Computed values

PBEsol ΔSCF on r²SCAN+rVV10 geometries predicts that an N atom (in C11H24N3Zr; bonded to H, 2 C and Zr; donating an H bond to O) of reacted ZrCp(NMe2)3 (turned into C11H24N3Zr (with H from the slab, on Hf and O)) on hydroxylated m-HfO2(001) at a bridging OH coverage of 7.6 nm⁻² (surface coverage 0.95 nm⁻²) (remark: its lab check passed, but had no case like this; other products may be lower) has a BE(N 1s) relative to E_vac of the surface prior to adsorption (single-line experimental calibration) of 405.14 eV.
HSE06 ΔSCF on r²SCAN+rVV10 geometries gives an N atom (in C6H18N3Ti; bonded to 2 C and Ti) of reacted Ti(NMe2)4 (split into C6H18N3Ti (on N and Si) and C2H6N (on Si)) on pristine β-Si3N4(0001) (surface coverage 0.67 nm⁻²) (remark: its lab check passed, but had no case like this; the surface is metastable, as it has a lower form; other products may be lower) a BE(N 1s) relative to E_vac of the surface prior to adsorption (single-line experimental calibration) of 403.44 eV and a N 1s BE shift from the substrate signal of 0.78 eV.